Formula; Symmetry; Case; Theory; Bader charge of Sn (ground state) [e]
indium gallium zinc oxide; P2/m, #10; complex formed by a tin-on-gallium substitution and an oxygen interstitial, Ga and Zn ordered in rows, charge -1, atom: Sn with 6 O at 1.93 to 2.17 Å, part of the defect; DFT-r2SCAN; 2.50